Calculated properties

r2SCAN with HSE06 band edges gives an In-on-Ga antisite (In$_{Ga}$) in InGaO$_3$ [R$\bar{3}$, #148] (Δμ at the growth limit of lowest defect ΔH$_f$) a formation energy with the Fermi level at midgap of 0.37 eV.

r2SCAN+rVV10 predicts that Sr$_4$Pt [Cmce, #64] has a theoretical energy gap of 0.0 eV.

HSE06 gives a random alloy of LuDyO$_3$ [Ia$\bar{3}$, #206] (remark: 4f levels left out) a theoretical E$_g$ bowing factor of 0.12 eV.

r2SCAN with HSE06 band edges gives H vacancy in KNa2O(OH) [I4mm] (remark: further charges may be stable) an unpaired electron count at charge 0 of 1 and an unpaired electron count at charge -1 of 0.00.

r2SCAN with HSE06 band edges predicts that F on Se's site in SrCuSbOSe2 [P21/m] (site 2e at 0.58 0.25 0.71) has an unpaired electron count at charge +1 of 0.00, an unpaired electron count at charge -1 of 0.00, an unpaired electron count at charge -2 of 1 and an unpaired electron count at charge -3 of 0.00.

r2SCAN predicts that a (110)-oriented Sr$_6$Mg$_2$N surface [Fm$\bar{3}$m, #225] (terminated by 2 Sr, with Sr$_2$Mg$_2$N beneath) has a vacuum work function of 2.8 eV.

DD-RSH-CAM predicts that K on Si's site in 4H-SiC [P63mc] (site 2a at 0 0 0) has a luminescence band width at 300 K for capture of a hole by the defect with charge -1 of 0.33 eV.

HSE06 predicts that a (100)-oriented InGa$_7$O$_{12}$ surface [P$\bar{1}$, #2] (O-terminated, with Ga, O and Ga beneath, from the bulk band edges) has an ionization energy of 9.2 eV.